Computed values

Rh4SbAs3Se4 (space group #146) was studied in DFT (PBEsol), where its directionally averaged hole effective mass (harmonic mean) equals 0.339 mₑ, its Voigt–Reuss–Hill shear modulus equals 83.69 GPa, its VRH Young's modulus equals 210.7 GPa, its maximum zone-centre vibrational frequency of the computational cell equals 281.8 cm-1, its ΔH_mix relative to RhSbSe (P213) and RhAsSe (P213) equals 19.69 meV atom⁻¹ and its Poisson's ratio (Hill) equals 0.259.
Within DFT (PBEsol), Ti3MoSi2 (space group #42) is found to have a formation energy of -0.69 eV/atom.
Within DFT (r2SCAN), Ba2AlNbO6 (space group Fm-3m) (+2.4% uniaxial strain along [111], other dimensions held) is found to have a static relative permittivity of 35.8.
Ti2Zr4B3C (space group #5) was studied in hybrid DFT (HSE06), where its mean atomic volume equals 15.2 Å3/atom.
Within DFT (PBEsol), Cs3F2Cl (space group #164) is found to have a calculated minimum vertical band gap of 4.989 eV.
LuAlBr5Cl (space group P1) was studied in r²SCAN+D3(BJ), where its formation energy equals -1.91 eV/atom.
PtAu2Cu4 (space group #139) was studied in DFT (PBEsol), where its ρ(300 K) equals 5.8 μΩ cm.
Mg2PtZn (space group #123) was studied in hybrid DFT (HSE06), where its elastic Debye temperature θD equals 274.5 K.
Ba2Ag2AsSb (space group P-6m2) was studied in DFT (PBEsol), where its c44 equals 27.49 GPa, its Poisson's ratio (Hill) equals 0.246, its aggregate compressional wave velocity VP equals 3.627 km s⁻¹, its isotropic aggregate VS equals 2.104 km s⁻¹ and its elastic Debye temperature θD equals 227.4 K.
Within hybrid DFT (HSE06), Mg2ZnN2 (space group #139) (ε_[100] = -2%, uniaxial) is found to have a calculated minimum vertical band gap of 1.194 eV.
Within DFT (r2SCAN), Mg2InGa3O8 (space group #166) is found to have a ρ of 5.416 g/cm3, an average nearest-neighbour interatomic distance of 2.000 Å, a lattice parameter a of 5.958 Å, a c-axis lattice parameter of 14.97 Å and a mean bond length between the Mg site and its 4 nearest neighbours of 1.993 Å.
TiW2TaSi4 (space group Pmm2) was studied in DFT (PBEsol), where its bulk modulus B0 equals 198 GPa.
Ga3YN4 (space group #160) was studied in DFT (PBEsol) (remark: without LO-TO splitting), where its highest Γ-point phonon frequency equals 719 cm-1.
Cu2SnSiAs4 (space group I-42m) was studied in PET-OMAD-S (machine-learned potential), where its mean atomic volume equals 21.7 Å3/atom.
Within evGW0@r²SCAN, Al2Se2S (space group Cm) is found to have a calculated band gap of 3.49 eV.
BaYSe2F (space group #123) (biaxial ε∥ = -3%, (001) plane) was studied in DFT (r2SCAN), where its mean atomic volume equals 25.8 Å3/atom.